{"compound": "wurtzite GaP", "system": "+0.5% (11-20) biaxial strain", "method": "DFT (PBEsol)", "lowest q = 0 optical phonon frequency ν_opt (minus sign if imaginary) [cm^-1]": 74.50}
{"compound": "BC8 Si", "system": "P = 8 GPa", "method": "r2SCAN meta-GGA", "remark": "doubtful: differences from other cells or methods may come from unequal k-meshes, smearings or other settings", "lowest q = 0 optical phonon frequency ν_opt (minus sign if imaginary) [cm^-1]": 166.5}
{"compound": "PbScMg2", "space_group": "P4/mmm", "system": "lattice parameters set to Mg2ScSn values", "method": "DFT (PBEsol)", "lowest q = 0 optical phonon frequency ν_opt (minus sign if imaginary) [cm^-1]": 129.1}
{"compound": "Rb4HCl2Br", "space_group": "P2/m", "system": "ε_[100] = +1%, uniaxial", "method": "PET-OMAD-S (machine-learned potential)", "lowest q = 0 optical phonon frequency ν_opt (minus sign if imaginary) [cm^-1]": 35.17}
{"compound": "GaIn3AsSb3", "space_group": "Pm", "method": "r2SCAN meta-GGA", "lowest q = 0 optical phonon frequency ν_opt (minus sign if imaginary) [cm^-1]": 32.67}
{"compound": "AlTa3C2 MAX phase", "method": "HSE06 hybrid DFT", "lowest q = 0 optical phonon frequency ν_opt (minus sign if imaginary) [cm^-1]": 50.73}
{"compound": "SnO2", "space_group": "Pbca", "system": "+0.5% (001) biaxial strain", "method": "HSE06 hybrid DFT", "lowest q = 0 optical phonon frequency ν_opt (minus sign if imaginary) [cm^-1]": 65.74}
{"compound": "Ba2Ag2AsBi", "space_group": "P-6m2", "method": "DFT (PBEsol)", "lowest q = 0 optical phonon frequency ν_opt (minus sign if imaginary) [cm^-1]": 33.16}
{"compound": "Pt6Al2B", "space_group": "Fm-3m", "method": "DFT (PBEsol)", "lowest q = 0 optical phonon frequency ν_opt (minus sign if imaginary) [cm^-1]": -48.48}
{"compound": "RhY2Si2", "space_group": "P4/mbm", "method": "PET-OMAD-S (machine-learned potential)", "lowest q = 0 optical phonon frequency ν_opt (minus sign if imaginary) [cm^-1]": 46.88}
{"compound": "Zn3MgSe2Te2", "space_group": "Pm", "method": "DFT (PBEsol)", "lowest q = 0 optical phonon frequency ν_opt (minus sign if imaginary) [cm^-1]": 41.69}
{"compound": "Cs2SeF2Cl4", "space_group": "I4/mmm", "system": "ε_[110] = +2.25%, uniaxial", "method": "DFT (PBEsol)", "lowest q = 0 optical phonon frequency ν_opt (minus sign if imaginary) [cm^-1]": -29.89, "average high-frequency dielectric constant": 3.022, "directionally averaged long-wavelength refractive index": 1.738}
{"compound": "4H-SiC", "system": "+1.5% [0001]/[1-100] shear strain", "method": "HSE06 hybrid DFT", "lowest q = 0 optical phonon frequency ν_opt (minus sign if imaginary) [cm^-1]": 198.6}
{"compound": "TlTeS", "space_group": "P1", "system": "+2.25% (001) biaxial strain", "method": "DFT (PBEsol)", "lowest q = 0 optical phonon frequency ν_opt (minus sign if imaginary) [cm^-1]": 36.02}
{"compound": "Ni2Ta", "space_group": "Cmmm", "method": "r2SCAN meta-GGA", "lowest q = 0 optical phonon frequency ν_opt (minus sign if imaginary) [cm^-1]": 97.18}
{"compound": "VGdO4", "space_group": "P4/nbm", "method": "CHGNet 0.3.0 (machine-learned potential)", "lowest q = 0 optical phonon frequency ν_opt (minus sign if imaginary) [cm^-1]": 75.55}